Calculated properties

We ran PBEsol on HSE06 geometries on interstitial H (charge +1; 9.0 Å into the In0.5Ga0.5As from the interface; nearest its centre are H at 0.0 Å, As at 1.5 Å and In at 2.1 Å) in a stack of Al₂O₃ on the As-terminated (001) face of In₀.₅Ga₀.₅As (remark: atoms' shifts narrowly missed their lab check; one small model of the interface; the alloy is an ordered stand-in) and found that its defect-induced initial-state As 3d core-level shift for one atom 4.2 Å from the defect center is 0.18 eV, its defect-induced initial-state In 3d core-level shift for one atom 4.4 Å from the defect center is 0.20 eV, its defect-induced initial-state As 3d core-level shift for one atom 4.4 Å from the defect center is 0.18 eV and its defect-induced initial-state In 3d core-level shift for one atom 4.7 Å from the defect center is 0.21 eV.